DFT results

When a (100) slab of SnAg2BeSe4 [I-4, tetragonal] (t_film = 11.8 Å) is calculated with r²SCAN+rVV10, the calculated E_g is 0.00 eV.
We ran DFT-HSE06 on GaNiSc [Imma, orthorhombic] and found that its calculated E_g is 0.00 eV.
We ran DFT-HSE06 on the (110) surface of Pt3AuZn4 [P4/mmm] (4.0 Å film) and found that its calculated E_g is 0.00 eV.
When the (100) surface of LiInS2 [Pna21] (10.3 Å film) is calculated with HISS, the calculated E_g is 3.27 eV. As measured, bulk LiInS2 (orthorhombic, Pna21) has a band gap of 3.57 eV.
We ran rMS-RPBEl on RhRuZr4 [P4/mmm, tetragonal] and found that its calculated E_g is 0.00 eV.
We ran DFT-HSE06 on a (001) slab of CuNiZr2 [P21/m, monoclinic] (t_film = 11.9 Å) and found that its calculated E_g is 0.00 eV.
When Al4Ca3SrO10 [P1, triclinic] is calculated with TPSSh, the calculated E_g is 4.60 eV.
When a (10-10) slab of Pd6Ge2As [P-62m, hexagonal] (t_film = 11.9 Å) is calculated with rMS-RPBEl, the calculated E_g is 0.00 eV.
We ran DFT-HSE06 on Pt5Cr3 [Cmmm, orthorhombic] and found that its calculated E_g is 0.00 eV.
When CuAu2Ta [P4/mmm, tetragonal] is calculated with DFT-HSE06, the calculated E_g is 0.00 eV.
When a (0001) slab of NiSe [P63/m, hexagonal] (t_film = 5.6 Å) is calculated with DFT (LDA), the calculated E_g is 0.00 eV.
We ran DFT (LDA) on PbGe3 [I-42d, tetragonal] and found that its calculated E_g is 0.00 eV.
We ran PBEsol+DMFT on a (001) slab of AlNi8 [I4/mmm, tetragonal] (t_film = 3.5 Å) and found that its calculated E_g is 0.00 eV.
When a (110) slab of Ti3NSe [Cmcm, orthorhombic] (t_film = 12.2 Å) is calculated with DFT-HSE06, the calculated E_g is 0.00 eV.
We ran HSEsol on a (100) slab of Zn2Mg2Sr [I4/mmm, tetragonal] (t_film = 11.0 Å) and found that its calculated E_g is 0.00 eV.
We ran DFT-HSE06 on the (100) surface of CrRu2 [C2/m] (13.9 Å film) and found that its calculated E_g is 0.00 eV.
We ran DFT-HSE06 on a (10-10) slab of NaKRbSb [P-3m1, trigonal] (t_film = 4.9 Å) and found that its calculated E_g is 0.56 eV.
When a (001) slab of Al2Cu3Au [I41/amd, tetragonal] (t_film = 11.5 Å) is calculated with DFT-HSE06, the calculated E_g is 0.00 eV.
When a (0001) slab of AgAu3 [P63/mmc, hexagonal] (t_film = 7.2 Å) is calculated with DFT-HSE06, the calculated E_g is 0.00 eV.
We ran DFT-HSE06 on a (001) slab of Ag2Pd5 [C2/c, monoclinic] (t_film = 10.7 Å) and found that its calculated E_g is 0.00 eV.
We ran DFT-HSE06 on a (10-10) slab of GaPd2La [P63/mmc, hexagonal] (t_film = 7.6 Å) and found that its calculated E_g is 0.00 eV.
When Cu2PtY3Cd3 [P-62m, hexagonal] is calculated with DFT-r2SCAN, the calculated E_g is 0.00 eV.
When a (010) slab of Ga2In3P5 [Imm2, orthorhombic] (t_film = 10.1 Å) is calculated with DFT-r2SCAN, the calculated E_g is 1.41 eV.
When a sheet of ZrSeTe [P21/m] (2 layers) is calculated with HSE06+D3(BJ), the calculated E_g is 0.26 eV.